Simulation summary

When Rb3UF8 in I4/mmm is calculated with r²SCAN+U shifted to the HSE06 gap, the refractive index extrapolated to infinite wavelength is 1.49, the high-frequency dielectric constant is 2.23, the optical constant n at 589 nm is 1.51, the static electronic birefringence is 0.009, the refractive-index anisotropy at 589 nm is 0.010 and the Abbe number is 54.